First-principles data

[HSE06+D3(BJ)] VZr2Se6 (#162) (remark: doubtful: the run may have ended in a false, metastable or unconverged electronic or spin state): enthalpy of formation = -1.27 eV atom⁻¹
[r2SCAN meta-GGA] Ni7PdSi4 (#121): enthalpy of formation = -0.40 eV atom⁻¹
[revTPSS] K2HSCl (#11) (remark: doubtful: it includes the strain energy of another functional's geometry): enthalpy of formation = -1.25 eV atom⁻¹
[OFR2] ordered In0.375Ga0.625As (#156) (remark: doubtful: it includes the strain energy of another functional's geometry): enthalpy of formation = -0.32 eV atom⁻¹
[HSE06 hybrid DFT] IrRh (#59): enthalpy of formation = -0.03 eV atom⁻¹
[rSCAN] Cr3Si-type Mo3Al (remark: doubtful: it includes the strain energy of another functional's geometry): enthalpy of formation = -0.26 eV atom⁻¹
[PET-OMat-S (machine-learned potential)] HfWIn4 (#216): enthalpy of formation = 0.71 eV atom⁻¹
[HSE06 hybrid DFT] TaRhPt2 (P4/mmm) (remark: doubtful: it includes the strain energy of another functional's geometry): enthalpy of formation = -0.85 eV atom⁻¹
[HSE06 hybrid DFT] HfTi2Ga3 (#164) (remark: doubtful: it includes the strain energy of another functional's geometry): enthalpy of formation = -0.30 eV atom⁻¹
[HSE06 hybrid DFT] ZrMoZn4 (#216) (remark: doubtful: it includes the strain energy of another functional's geometry): enthalpy of formation = -0.16 eV atom⁻¹
[r2SCAN meta-GGA] CsKS (#129): enthalpy of formation = -1.25 eV atom⁻¹
[DFT (PBEsol)] Ca2LaBiO6 (#12): enthalpy of formation = -2.41 eV atom⁻¹
[PET-OMat-S (machine-learned potential)] LaNiGe2Sn (#107): enthalpy of formation = -0.54 eV atom⁻¹
[MS-B86bl] Pb2C (#119): enthalpy of formation = 1.10 eV atom⁻¹
[HSE06 hybrid DFT] Li2AlCoO4 (P2/m): enthalpy of formation = -2.30 eV atom⁻¹
[r2SCAN meta-GGA] TaMo2 (#123): enthalpy of formation = -0.16 eV atom⁻¹